Computed values

SiGe9 (#160) by HSE06 (remark: doubtful: the step to a band edge, which was taken from another method's bands, may not hold here) → calculated direct gap E_g,dir 0.915 eV
Sc5In2N7 (Immm), Immm order with 29% unlike pairs by GGA-PBEsol → calculated direct gap E_g,dir 0.587 eV
MoW2O9 (#65), -1.5% uniaxial strain along [001] by PBE0 → calculated direct gap E_g,dir 2.703 eV
SnSi4Ge5 (#8) by HSE06@PBE → calculated direct gap E_g,dir 1.075 eV